Computed values

compound  space group  system  functional  remark  result
gaseous RuO2F  -  name: fluorodioxoruthenium  binary-encounter-Bethe (BEB) theory on G0W0 levels//ωB97X-D3(BJ)  not checked against measurements  total electron-impact ionization cross section at 100 eV 8.71 Å²; total electron-impact ionization cross section at 200 eV 7.70 Å²; total electron-impact ionization cross section at 500 eV 4.95 Å²; total electron-impact ionization cross section at 1000 eV 3.12 Å²
monoclinic ZrO<sub>2</sub>  P2<sub>1</sub>/c, No. 14  complex formed by interstitial oxygen and a niobium dopant on a zirconium site, in its lowest form at each charge  r²SCAN  not checked against measurements  relaxation volume (charge -2, Fermi level at the valence band top) 1.6 Å³; relaxation volume (charge -2, Fermi level at the conduction band bottom) 1.4 Å³
first transition state in the aqueous cleavage of the Si-H bond of Si-H at a corner of a ten-atom cage cut from silicon and capped with H, as on a (111) face (a cluster model of silicon) by water (helped by H3PO4)  -  3 further explicit waters, etchant at 1 mol/L, associative path; at this point: Si-O forms and H transfer  B3LYP-D4/C-PCM  -  Si-H distance (bond to the leaving group) 1.569 Å; magnitude of the imaginary frequency 401 cm-1; Si-O distance (forming bond) 1.807 Å; angle between the forming bond and the bond to the leaving group 81 degrees
Hf-N bond breaking by aqueous H<sub>3</sub>PO<sub>4</sub> etchant on surface-oxidized Hf nitride (surface cluster model HfF<sub>3</sub>-NHHf(OH)<sub>3</sub>)  -  3 further explicit waters, etchant at 1 mol/L, a path on which the metal first binds the new group  ωB97M-V/SMD//B3LYP-D4  this method missed its lab check; the change with temperature is unreliable; the metal has fewer neighbors than in many solids, so may react far more easily than its film; the metal may hold too few waters; ωB97M-V's barriers on metals are below measured ones; forms with a further bridge, which can be much lower, were left out  Gibbs energy barrier at 80 °C (largest rise from the reactants or any minimum reached first) 67.5 kJ/mol; log10 of the Eyring rate per bond in s⁻¹ (80 °C, 1 mol/L of etchant) 2.9; Gibbs energy barrier at 160 °C (largest rise from the reactants or any minimum reached first) 67.6 kJ/mol; log10 of the Eyring rate per bond in s⁻¹ (160 °C, 1 mol/L of etchant) 4.8
a-SiBCN containing 8 at.% H (Si<sub>28</sub>B<sub>24</sub>N<sub>54</sub>C<sub>8</sub>H<sub>10</sub> cell)  -  reaction B-C + CH3OH → B-OCH3 + H-C of one molecule with one B-C bond, at one 1.53 Å bond picked for a low transition state, with the attacked B bonded to 2 N and 1 C, and the leaving C to 2 B and 2 Si at angles of 86°, 113° and 129° to the bond  rev-vdW-DF2 on r2SCAN+rVV10 geometries  not checked against measurements; the glass is a bond-switching model; this glass's gap and easiest reactions may be those of defects  energy of the molecule beside the bond before it reacts (relative to the free gas and the empty glass) -0.40 eV
amorphous HfAl<sub>2</sub>O<sub>5</sub> with one added Rh atom  -  Fermi level at mid-gap  r2SCAN+rVV10 on r2SCAN geometries  not checked against measurements; a learned potential made the glass  most stable charge state 1 e
α-quartz SiO2  P3221  Al on Si's site next to C on O's site, in its lowest form at each charge  HSE06  depends on the cell's size; not checked against measurements  lowest principal value of the elastic dipole (positive if it expands the crystal) (charge +1, Fermi level at the valence band top) -20.7 eV; middle principal value of the elastic dipole (positive if it expands the crystal) (charge +1, Fermi level at the valence band top) 5.7 eV; highest principal value of the elastic dipole (positive if it expands the crystal) (charge +1, Fermi level at the valence band top) 11.7 eV
wurtzite AlN co-doped with Zn (25% of cation sites) and Sn (25% of cation sites)  -  stress-free, one quasi-random Al24Zn12Sn12N48 cell, uniform polarization reversal through the layered hexagonal structure  r²SCAN  the same calculation in r2SCAN+rVV10 missed its lab check; real films switch at far lower fields  intrinsic coercive field from the path's steepest slope (forward) 30.2 MV/cm; intrinsic coercive field from the path's steepest slope (backward) 30.7 MV/cm
O vacancy decorated with 2 H atoms near the amorphous HfO<sub>2</sub>/amorphous SiO<sub>2</sub> interface  -  5.5 Å into the amorphous SiO2 from interface 1  r²SCAN  one site in one model; not checked against measurements  binding energy (positive if bound) relative to 2 separate atoms of interstitial H 4.0 Å into the amorphous SiO2 (Fermi level at mid-gap of amorphous HfO2) 1.50 eV; binding energy (positive if bound) relative to 2 separate atoms of interstitial H 4.0 Å into the amorphous SiO2 (Fermi level at the CBM of amorphous HfO2) -0.65 eV
α-Ga<sub>2</sub>O<sub>3</sub> (R-3c) with W/(W+Ga) = 3.12% (1.3×10²¹ cm⁻³)  -  periodic array of neutral dopants, at the undoped r2SCAN lattice, site symmetry 3, no spin-orbit coupling  TASK on r2SCAN geometries  not checked against measurements  magnetic moment per dopant 3 μB; magnetic moment on W 2.39 μB; magnetic moment on W's neighbors 0.01 μB
reaction HCHO* → CH<sub>2</sub>* + O* on Rh(111) precovered with 1.3 hfac per nm²  -  1.57 nm² cell, hfac: hexafluoroacetylacetonate  RPBE//rev-vdW-DF2  not checked against measurements  reaction energy (each species adsorbed separately) -0.10 eV
sapphire (Al<sub>2</sub>O<sub>3</sub>)  -  complex formed by a nitrogen dopant on an oxygen site and a magnesium dopant on an aluminum site, charge +1, spin 1/2, about C1 symmetry, nucleus: Al with 5 O at 1.86 to 1.96 Å and 1 N at 2.06 Å, 2.06 Å from the atom with the most spin  PBEsol on HSE06 geometries  the isotropic part lacks core polarization  isotropic ²⁷Al hyperfine coupling a -15.7 MHz; axial ²⁷Al hyperfine coupling b (A∥ = a + 2b) 1.05 MHz